{"formula": "amorphous indium-zinc oxide (2:1 In:Zn)", "case": "48 In atoms, pristine structure from quench run 3", "xc": "DFT (r2SCAN)", "remark": "not checked against measurements; a learned potential made the glass", "site-averaged In 1s binding energy shift ΔEB neglecting final-state effects for the 23 atoms with a first coordination shell of 5 O, relative to the overall In average [eV]": 0.09, "site-averaged In 1s binding energy shift ΔEB neglecting final-state effects for the 24 atoms with a first coordination shell of 6 O, relative to the overall In average [eV]": -0.10}
{"formula": "a-InGaZnO (In:Ga:Zn = 2:3:1)", "case": "24 In atoms, pristine structure from quench run 3", "xc": "DFT (r2SCAN)", "remark": "not checked against measurements; a learned potential made the glass", "site-averaged In 1s binding energy shift ΔEB neglecting final-state effects for the 3 atoms with a first coordination shell of 5 O, relative to the overall In average [eV]": 0.00, "site-averaged In 1s binding energy shift ΔEB neglecting final-state effects for the 19 atoms with a first coordination shell of 6 O, relative to the overall In average [eV]": -0.02}